The reaction EtOH → OEt* + H* (by O-H scission; EtOH = ethanol) on amorphous MoO3 with 4.1 OH/nm² (model of the native oxide on Mo) (in-plane cell area 1.46 nm², pressure of the gas 10 Pa) was studied in transition-state theory on r²SCAN+rVV10 (remark: this method missed its lab check on sticking probabilities; a lower path may exist; one patch of a glass that a learned potential made; with estimated vibrations), where its log10 of the pre-exponential factor for the reaction from the adsorbed state in s⁻¹ at 250 °C equals 12.6 and its log k (base 10, k in s⁻¹) for the surface reaction from the adsorbed state at 250 °C equals 1.7. Within ωB97M-V//ωB97X-D3(BJ), gaseous MoF2Cl2⁻ (quartet, anion of: dichlorodifluoromolybdenum) (remark: the doublet is spin-contaminated, so the true gap may differ much) is found to have an electronic energy of the S = 1/2 state relative to the S = 3/2 state of 0.49 eV. A Zn atom (neighbours O at 1.96, 2.04 and 2.04 Å; H at 1.75 Å; nearest metal In at 3.01 Å; 1.75 Å from the defect) at an O vacancy holding two H (charge 0; as two H on metals; the missing O was bonded to 2 In, 1 Ga and 1 Zn; nearest metals Ga at 2.0 Å, In at 2.4 Å, Zn at 2.4 Å, In at 2.5 Å and In at 3.2 Å) in amorphous 4:1:1 indium-gallium-zinc oxide was studied in r²SCAN ΔSCF (remark: not checked against measurements; a learned potential made the glass), where its E_B(Zn 2p) − ⟨E_B(Zn 2p, defect-free film)⟩ equals 0.37 eV. Within RPBE on rescaled r²SCAN geometries, a free-standing [111] NW (diameter 0.75 nm) of RhSi (P213, No. 198) (28-atom Rh14Si14 repeat unit) (remark: partly reconstructed from the ideal cut) is found to have a smearing-broadened DOS(E_F) for an in-gap Fermi level of 0.124 states/(eV atom). Within r²SCAN+rVV10, the reaction Si2Cl6 → SiCl3* + SiCl3* (dissociative adsorption; SiCl3 = trichlorosilyl) on TiN(100) clean surface (surface supercell of 1.16 nm²) (remark: this method missed its lab check on barriers) is found to have a ΔE‡ (from the adsorbed state) of 0.63 eV, a transition state energy with respect to the isolated reactants of -2.43 eV and a reverse activation barrier E_a(rev) of 0.47 eV. In on Si's site next to interstitial C in diamond cubic Si (Fd-3m) (charge -1, Cs symmetry, local vibrational mode: the highest of 3) was studied in r2SCAN meta-GGA, where its proportion of the vibrational mode's kinetic energy localised on the carbon of the defect equals 0.83, its kinetic energy fraction of the mode localized on the larger contributor of the 2 Si neighbors at 1.78 Å from the defect C equals 0.07, its squared amplitude of the normalized mass-weighted eigenvector on a Si atom 1.76 Å from the defect C equals 0.05, its fraction of the mode's kinetic energy on a Si atom 1.78 Å from the defect's C atom (smaller fraction of 2 such atoms) equals 0.04 and its tilt of the defect C atom's oscillation direction away from ⟨111⟩ equals 13 °. A Ga atom (neighbours O at 1.83, 1.83, 1.87 and 1.88 Å; nearest metal Ga at 2.96 Å; 2.4 Å from the defect) at interstitial H (charge +1; as a hydroxyl; nearest metals Ga at 2.4 Å, Zn at 2.5 Å, Zn at 2.7 Å, Zn at 2.8 Å and Ga at 3.0 Å) in non-crystalline InGaZnO4 was studied in r2SCAN meta-GGA (remark: not checked against measurements; a learned potential made the glass; without the cell's charged background, about 0.2 eV higher per unit of positive charge; with the core hole its sign may differ), where its Ga 1s XPS binding energy shift (initial-state approximation) referenced to the mean of all Ga sites in the defect-free film equals 0.49 eV and its change in the atom's initial-state Ga 1s binding energy on introducing the defect equals 0.59 eV. Within r²SCAN+rVV10, a single Co adatom on 1 ML pseudomorphic Pt/Ru(0001) (remark: the added element's arrangement is assumed) is found to have a d_min(adatom–Pt) at the saddle point of the lowest-energy hopping path of 2.41 Å, a height h at the TS of the most favorable hop, above the top atom of the clean surface of 1.94 Å, a Bader charge at the saddle point for the most favorable hop of 0.60 e and a magnitude of the adatom's Hirshfeld spin moment at the transition state of the lowest-barrier hop of 2.44 μB. Within PBEsol on r²SCAN+rVV10 geometries, the TiN/o-Hf0.5Zr0.5O2/TiN stack in short circuit ((001)-oriented Pca2_1 film, Ti-terminated (111) electrodes) (8 cation planes thick, ordered alloy, rock-salt TiN strained to fit the film, abrupt single-domain model, polarization counted from cubic fluorite, with Ti in place of all the outermost cations at its top interface, at the bottom electrode) (remark: the same calculation in r2SCAN+rVV10 missed its lab check; sensitive to spin; includes any change in the interface's bonding) is found to have an n-type Schottky barrier for P away from the electrode relative to P toward it of 0.36 eV. the gas-phase dissociative ionization e⁻ + SnF4(OMe2) → SnF4 + Me2O⁺ + 2 e⁻ was studied in ωB97M-V//ωB97X-D3(BJ) (remark: not checked against measurements), where its reaction threshold energy from thermochemistry at 0 K equals 10.65 eV. Within r2SCAN meta-GGA, F at the Σ5 (310)[001] symmetric tilt grain boundary in bcc Mo (interstitial, 1.27 solute atoms per nm²) is found to have a minimum F-Mo distance of 2.15 Å, a F solute Bader net charge of -0.82 e and a grain boundary expansion relative to the clean boundary, measured along the boundary normal of 0.07 Å. Within PBEsol ΔSCF on r²SCAN geometries, Rh at the Sn position (Rh_Sn) in tetragonal rutile SnO2 (charge -1, atom: O with 2 Sn at 2.03 to 2.04 Å and 1 Rh at 2.05 Å, 2.1 Å from the defect) (remark: such values missed their lab check) is found to have an O 1s core-level binding energy shift from the defect-free crystal of -0.63 eV.